Computed values

r²SCAN+U+rVV10 gives CdTi2Cl6 (C2, #5) a magnetization M of 0.0 μ_B/atom.

r2SCAN predicts that CsTiF4 (Cmcm, #63) has a magnetization M of 0.0 μ_B/atom.

r2SCAN gives silver niobate (AgNbO3) (R3, #146) a magnetization M of 0.0 μ_B/atom.

r²SCAN+rVV10 predicts that Cs4Sn3Br12 (R-3m, #166) has a magnetization M of 0.0 μ_B/atom.

r2SCAN predicts that CsNi(CN)3 (C2) has a magnetization M of 0.0 μ_B/atom.

HSE06 predicts that LiMoO2 (P-1, #2) has a magnetization M of 0.0 μ_B/atom.

PBE predicts that NaSrBi (F-43m, #216) has a magnetization M of 0.0 μ_B/atom.

r²SCAN+rVV10 predicts that Rb3Mg4Sb5O18 (P321) has a magnetization M of 0.0 μ_B/atom.